First-principles data

* interfacial N dangling bond backed by three Ga, with F added, in Si₃N₄ on the polar faces of GaN, N-face GaN(0001̄)/Si₃N₄, interface no. 2, 1.1 Å on the GaN side: HSE06 (remark: one site in one model; the passivant doesn't stay bonded at the defect; the defect moves or rebonds away from this site) net spin magnetic moment in charge state -1 1 Bohr magnetons, shortest bond length of the F atom, to Si, charge state -1 1.734 angstrom, atomic charge of F in the intrinsic atomic orbital basis, charge state -1 -0.52 e, largest atomic Hirshfeld spin population, on N, charge state -1 0.75 Bohr magnetons
* C₂H₄ on the wurtzite ZnO (101̄0) surface, bare, not dissociated, surface concentration 0.75E14 cm-2: r2SCAN+rVV10 surface distortion energy 0.17 eV, adsorbate preparation energy 0.02 eV, interaction energy of adsorbate and substrate frozen in their adsorbed geometries -1.05 eV, E_ads,nl (nonlocal dispersion part of the adsorption energy) -0.20 eV, adsorption-induced change in zero-point energy 0.06 eV, harmonic wavenumber of the highest-frequency adsorbate mode 3213 cm^-1
* gaseous AsCl2(NHtBu), name: (tert-butylamino)dichloroarsine: binary-encounter-Bethe (BEB) theory on Hartree-Fock orbitals with an ωB97M-V threshold (remark: this method missed its lab check) maximum of the total ionization cross section σ_ion(E) for electron collisions 21.8 Å²
* anatase TiO₂, Ni-for-Ti substitution, total magnetic moment 2 μB for q = +2 and 1 μB for q = +1: HISS (remark: the same atoms are lower as another defect; such values missed their lab check) lattice relaxation energy in charge state +2, starting from the relaxed structure of charge state +1 1.40 eV, electron–phonon coupling strength (Huang–Rhys factor) in charge state +2, from the geometry of charge state +1 34, ħω_eff, charge state q = +2, along the +2/+1 configuration coordinate 37 meV, lattice relaxation energy in charge state +1, starting from the relaxed structure of charge state +2 1.36 eV, electron–phonon coupling strength (Huang–Rhys factor) in charge state +1, from the geometry of charge state +2 27, ħω_eff, charge state q = +1, along the +2/+1 configuration coordinate 46 meV
* CH adsorbed on Si-terminated NiSi₂(111) with 15.6 × 10¹⁴ atoms/cm² of predeposited Si, 1.15 nm² surface supercell: rev-vdW-DF2 (remark: the surface itself rearranges; an adsorbed state may be short-lived) nearest-neighbour C_ads–Si_surf distance 1.86 angstrom, internal C-H bond length of the adsorbate 1.10 angstrom
* fcc Al symmetric tilt Σ5 (310)/[001] GB with Ga solute, lowest-energy site, one solute atom per 1.01 nm²: r2SCAN distance from the Ga solute to the nearest Al atom 2.54 angstrom, q_Bader of the Ga solute -1.19 e, Voronoi cell volume of the Ga solute 17.2 Å3
* sinoite (Si₂N₂O), N-on-O antisite complexed with a N-on-O antisite, charge -1, spin 1/2, about Cs symmetry, nucleus: N with 2 Si at 1.70 Å, part of the defect and with the most spin: HSE06 (remark: this charge is never the stable one) a_iso(¹⁴N) 25.9 MHz, axial part b of the ¹⁴N hyperfine interaction (A∥ = a_iso + 2b) 38.0 MHz, ¹⁴N NQCC 5.42 MHz, η 0.52, spin-up minus spin-down electron count in the atom's Voronoi cell 0.824 electrons, s-projected spin magnetization within the atom's PAW sphere 0.019 electrons
* intermediate in the gas-phase ligand-exchange reaction YCl₃ + AlI₃ → YCl₂I + AlClI₂, singlet spin state, old bonds retained alongside the new: ωB97X-D3(BJ) entropy relative to the separated reactants at 298 K and 1 bar -174.3 J/(mol K), Y–I distance for the extra bond between the two reactants 3.01 angstrom, Mayer bond order of the extra yttrium–iodine bond connecting the two reactant fragments 0.53, net Hirshfeld charge on the first reactant moiety -0.18 e
* Ga1 N1 (space group #186), interstitial Na at the ⟨a+c⟩ mixed TD, 1/3⟨11-23⟩ dislocation on (11̄00), line parallel to [0001], energetically preferred core among those found, defect–defect distance along the line 10.4 Å: r2SCAN (remark: this method missed its lab check in Si; the core shifts or is rebuilt, so it depends on the defects' spacing; may not be converged with the cell's size) Eb to the dislocation (q = +1, Eb > 0 attractive) 2.91 eV
* Ru(CO)₄* → Ru(CO)₃* + CO* on Al-terminated RuAl(100) with 14.9 preadsorbed Al atoms/nm², 1.07 nm² surface supercell: harmonic transition-state theory on r2SCAN+rVV10//rev-vdW-DF2 (remark: the same calculation in rev-vdW-DF2 missed its lab check on clean surfaces' barriers; the layer is metastable; may be too fast, as any rise to the separated fragments isn't counted) lg(k_fwd/s⁻¹) at 200 °C 12.2, lg(k_fwd/s⁻¹) at 300 °C 12.3, lg(k_fwd/s⁻¹) at 400 °C 12.4, log10 of the probability of reaction per surface impingement from the gas at 300 °C 0.0
* amorphous Ga-Zn mixed oxide with a molar Ga-to-Zn ratio of 5:1, Ga atom (bonded to 5 O; to 4 O without the defect; 3.80 Å from the defect) at an O vacancy with one H 2.0 Å away (charge -1; as H on metal; the missing O was bonded to 3 Ga; the metals nearest to the vacant site are Ga at 1.2 Å, Ga at 1.5 Å, Ga at 2.9 Å, Ga at 3.3 Å and Ga at 3.5 Å): HSE06 on r2SCAN geometries (remark: such values missed their lab check; a learned potential made the glass; metals trap two of the electrons; includes a lasting rearrangement of the glass) nuclear quadrupole coupling constant C_Q of ⁷¹Ga 18.4 MHz
* intermediate in the gas-phase ligand-exchange reaction WO₂Cl₂ + BBr₃ → WO₂BrCl + BBr₂Cl, singlet spin state, old bonds retained alongside the new: ωB97X-D3(BJ) B-Cl internuclear distance for the bond formed in going from reactants to products 1.91 angstrom, B–Cl Mayer BO (bond made in the reaction) 0.88
* C1 Ti1 (space group #225), hafnium impurity atoms dissolved, rich limits from the elemental reference phases or the onset of spontaneous vacancy formation, neglecting secondary compound phases: PBEsol on r2SCAN geometries (remark: the same calculation in r2SCAN missed its lab check; this route is in doubt) activation energy for Ti-vacancy-mediated diffusion at equilibrium under Ti-rich conditions, referenced to the most stable site 10.83 eV, C-rich equilibrium activation enthalpy of diffusion via V_Ti, with its most stable site as the zero of energy 10.16 eV
* near-interface Ge vacancy in GeO₂/Ge(001), Ge side of interface 1, 5.1 Å in, site bound to 4 Ge: HISS (remark: one site in one model; shallow levels aren't counted) equilibrium charge state at EF = E_VBM of Ge 0.00 e, thermodynamically stable charge state for EF at the Ge CBM -2 e
* hydroxylated m-ZrO₂(1̄11) with 4.5 bridging OH/nm², band of the Zr-O stretch of O bonded to Hf and Zr (mixed with the antisymmetric Zr-O stretch of O bonded to Hf and three Zr; one mode per cell) at the reacting site after the step O-HfCl3* + H2O → O-HfCl2(OH)* + HCl (earlier: HfCl4 binds at O-H and loses Cl as HCl), 1.3 nm² supercell: PBEsol (remark: not checked against measurements; the product may have lower forms; less sure, as it couples to atoms that were held; rough, from few k-points) in-plane IR intensity per cell (x + y) 310 km/mol
* one niobium atom on free-standing monolayer 1H-MoTe₂ with oxygen in place of one tellurium of the upper face, at the site where it settles coming from above, 63 atoms per repeat unit of the sheet: r2SCAN+rVV10 E_HOMO − E_vac (atom side) -4.18 eV, E_LUMO vs. vacuum level on the side with the atom -3.81 eV
* fourth transition state in the aqueous cleavage of the Si-Sb bond of SiF3-SbH2 (a cluster model of antimony-doped silicon) by F⁻, 3 further explicit waters, etchant at 1 mol/L, associative path; at this point: H transfer: B3LYP-D4/C-PCM Si-Sb bond distance (bond to the leaving group) 4.537 angstrom, absolute value of the imaginary frequency 876 cm^-1
* polar orthorhombic HfO₂ (space group #29), Al-for-Hf substitution, total magnetic moment 2 μB for q = +1 and 1 μB for q = 0: DD-r2SCAN (remark: the same atoms are lower as another defect; such values missed their lab check) ħω_eff, charge state q = +1, along the +1/0 configuration coordinate 28 meV, lattice relaxation energy in charge state 0, starting from the relaxed structure of charge state +1 1.39 eV, electron–phonon coupling strength (Huang–Rhys factor) in charge state 0, from the geometry of charge state +1 39, ħω_eff, charge state q = 0, along the +1/0 configuration coordinate 31 meV, emission FWHM at 0 K for electron capture in charge state +1 0.55 eV
* amorphous In-Zn mixed oxide with a molar In-to-Zn ratio of 1:3, O atom (bonded to 2 In and 2 Zn; 3.30 Å from the defect) at an O vacancy (charge +2; the missing O was bonded to 1 In and 3 Zn; nearest metals Zn at 2.1 Å, Zn at 2.1 Å, In at 2.5 Å, Zn at 2.8 Å and In at 3.3 Å): LAK on r2SCAN geometries (remark: such values missed their lab check; a learned potential made the glass) ¹⁷O quadrupolar coupling constant C_Q -2.28 MHz
* breaking of the Si-N bond in a cluster model of SiCN, SiF₃-NHSi(CH₃)₃, on reaction with H₃PO₄ in the aqueous phase, 3 additional explicit H₂O, etchant at 1 mol L⁻¹, associative reaction path: LC-ωPBE-D3(BJ)/SMD//B3LYP-D4 (remark: this method missed its lab check; no saddle was found, so a constrained structure stands in for it) Gibbs free energy at 25 °C of the fifth transition structure (breaking Si–N bond) referenced to the infinitely separated reactants 27.8 kJ/mol
* Zn4SeS3 (space group P-43m), Si on S's site, an ordered alloy, with the pure elements as reservoirs: r2SCAN with HSE06 band edges (remark: not checked against measurements) formation energy for EF in the middle of the band gap 4.56 eV, lowest-formation-energy charge state at midgap 0.00 e
* a single Mn adatom at a close-packed step of Ag(100): RPBE (remark: the same calculation in r2SCAN+rVV10 missed its lab check on metal adatoms) E_ads at the step foot (vs. free atom, negative = bound) -1.972 eV
* rutile SnO2 (space group P42/mnm), In on Sn's site next to N on O's site, charge +4, C1 symmetry, local vibrational mode: the 2nd highest of 4, mainly a stretch of O-N: HSE06 at r2SCAN's lattice (remark: its lab check passed, but had no case like this) harmonic frequency 1281 cm^-1
* gaseous W(CO)4, name: tetracarbonyltungsten: G0W0@ωB97X-D3(BJ)//ωB97X-D3(BJ) (remark: not checked against measurements) electron binding energy of occupied level 13, numbered downward from the highest with degenerate levels taken together 34.6 eV